the reaction CH3C(C)CHC(C)CH3* → CH3C(C)CHC(C)CH2* + H* on Ru(0001) precovered with 3.9 O per nm², 1.02 nm² cell; rev-vdW-DF2 (remark: not checked against measurements); surface reaction energy ΔE, each adsorbate in its own cell: 0.51 eV
clean Mo(110), reaction Hf(NMe2)4 → Hf(NMe2)3* + NMe2* (Hf(NMe2)4 = tetrakis(dimethylamido)hafnium) at a full inhibitor layer of ethanol (bound by EtOH → C2H5O* + ½ H2; 5.9 per nm²), in-plane cell area 1.54 nm²; optB88-vdW//r²SCAN+rVV10 (remark: not checked against measurements; a product has no bond to the surface, and might desorb); adsorbed-product state energy with respect to the isolated reactants: 1.54 eV